Calculated properties

Within EAM (force field), an orthorhombic FeZr3(100) slab (space group Cmcm) (8.1 Å thin film) is found to have a specific surface energy of 1.93 J m⁻².

A chlorine substitutional on sulfur in trigonal palladium sulfide (space group P-3m1) (biaxial ε∥ = +2% on (0001), doping level 1/18) was studied in PBEsol, where its a equals 3.658 Å, its unit cell dimension c equals 5.555 Å, its mean distance between the dopant and its 6 nearest neighbours equals 2.672 Å and its ΔV_atom/V_atom equals 0.361 %.

Within r2SCAN, cubic Pd3PtSn8 (space group Pm-3m) is found to have a formation energy of -0.36 eV/atom.

Within r2SCAN, PbMn2O6 (space group P-31m) (remark: not the ground state) is found to have a polycrystalline shear modulus in the Voigt-Reuss-Hill approximation of 89.96 GPa, a Young's modulus (Voigt–Reuss–Hill average) of 232.4 GPa, a stiffness matrix element C11 of 342.6 GPa, a stiffness matrix element C12 of 133.6 GPa, a stiffness matrix element C13 of 125.3 GPa and a stiffness matrix element C33 of 245.7 GPa.